Simulation summary

Compound  Space group  Theory  Remark  Result
LiO$_4$PRb$_2$  No. 36  DFT-r2SCAN  signs depend on the cell's orientation  piezoelectric tensor component e$_{15}$ -0.02 C m⁻²; piezoelectric tensor component e$_{24}$ 0.00 C m⁻²; piezoelectric tensor component e$_{31}$ 0.01 C m⁻²; piezoelectric tensor component e$_{32}$ -0.03 C m⁻²; piezoelectric tensor component e$_{33}$ 0.07 C m⁻²
wurtzite Ge$_{0.5}$Si$_{0.5}$  -  DFT-r2SCAN  signs depend on the cell's orientation  piezoelectric tensor component e$_{15}$ -0.01 C m⁻²; piezoelectric tensor component e$_{31}$ -0.02 C m⁻²; piezoelectric tensor component e$_{33}$ 0.02 C m⁻²